Simulation summary

formula, method, remark, result
trigonal La2O3 (0001) with a rhombohedral Al4C3 (0001) overlayer, r2SCAN+rVV10, -, work of separation W_sep 0.943 J/m^2; d_min (film–substrate) 1.89 angstrom; interface dipole potential step ΔV 0.595 eV
P63/mmc Mg(0001) on Fm-3m K2O(111), r2SCAN+rVV10, this method failed a lab check: work of separation, work of separation W_sep 0.284 J/m^2
hexagonal Ru (0001) with a bcc Nb (111) overlayer, r2SCAN+rVV10, -, work of separation W_sep 4.60 J/m^2; d_min (film–substrate) 2.50 angstrom; work function of Nb minus that of Ru -1.24 eV
Fm-3m Rh(111) on Fm-3m Rb2PtCl6(111), r2SCAN+rVV10, this method failed a lab check: work of separation, work of separation W_sep 0.877 J/m^2
cubic NaCl (110) with an orthorhombic BaSiN2 (010) overlayer, r2SCAN+rVV10, -, work of separation W_sep 0.386 J/m^2; d_min (film–substrate) 2.62 angstrom; interface dipole potential step ΔV -1.24 eV
WC-type MoP (0001) with a cubic TiIr3 (111) overlayer, r2SCAN+rVV10, -, work of separation W_sep 5.63 J/m^2; d_min (film–substrate) 2.47 angstrom; work function of TiIr3 minus that of MoP 0.752 eV
fcc Cu (110) with a rutile RuO2 (100) overlayer, r2SCAN+rVV10, -, work of separation W_sep 1.89 J/m^2; d_min (film–substrate) 1.92 angstrom; work function of RuO2 minus that of Cu 1.24 eV
Ag (001)/BaO-terminated BaTiO3 (001), r2SCAN+rVV10, this method failed a lab check: a work of adhesion's change between two substrates, work of separation W_sep 0.540 J/m^2; Wad (capped at 2γ_metal) 0.537 J/m^2; θc 126 °
Fd-3m Lu2Ti2O7(110) on Pm-3m BaSnO3(110), r2SCAN+rVV10, -, work of separation W_sep 1.65 J/m^2; d_min (film–substrate) 1.80 angstrom; interface dipole potential step ΔV -0.753 eV
C2/m Zn2V2O7(110) on Fm-3m MgSe(100), r2SCAN+rVV10, -, work of separation W_sep 0.772 J/m^2; d_min (film–substrate) 2.03 angstrom; interface dipole potential step ΔV 0.498 eV
"cubic SrHg (100) with a bcc Na (100) overlayer, lattice match 4", r2SCAN+rVV10, -, work of separation W_sep 1.02 J/m^2; d_min (film–substrate) 3.08 angstrom; work function of Na minus that of SrHg -1.19 eV
hexagonal CdSe (10-10) with a tetragonal TiSb2 (101) overlayer, r2SCAN+rVV10, this method failed a lab check: work of separation, work of separation W_sep 0.669 J/m^2
"α-CdP2 (110) with an orthorhombic ZnGeN2 (010) overlayer, lattice match 3", r2SCAN+rVV10, -, work of separation W_sep 1.01 J/m^2; d_min (film–substrate) 2.17 angstrom; interface dipole potential step ΔV 1.05 eV
orthorhombic PdSe2 (001) with a tetragonal CdSiAs2 (101) overlayer, r2SCAN+rVV10, -, work of separation W_sep 0.361 J/m^2; d_min (film–substrate) 2.59 angstrom; interface dipole potential step ΔV -0.281 eV
tetragonal W5Si3 (101) with a fcc Pd (111) overlayer, r2SCAN+rVV10, -, work of separation W_sep 4.72 J/m^2; d_min (film–substrate) 2.38 angstrom; work function of Pd minus that of W5Si3 0.572 eV
"cubic ZrC (100) with a tetragonal Sn (110) overlayer, lattice match 2", r2SCAN+rVV10, -, work of separation W_sep 1.56 J/m^2; d_min (film–substrate) 2.27 angstrom; work function of Sn minus that of ZrC 0.345 eV